Calculated properties

We ran r2SCAN+rVV10 on the reaction As-Se + NH3 → As-NH2 + H-Se of one molecule with one As-Se bond in amorphous As2Se3 (at one 2.42 Å bond picked as typical, with the attacked As bonded to 3 Se, and the leaving Se to 2 As at an angle of 100° to the bond, at the transition state) (remark: a learned potential made the glass) and found that its partial charge of the attacked arsenic from Bader analysis is 0.83 e, its leaving Se Bader charge is -0.28 e, its Bader charge q of the N from the incoming molecule is -1.27 e and its AIM charge on the hydrogen atom being transferred is 0.18 e.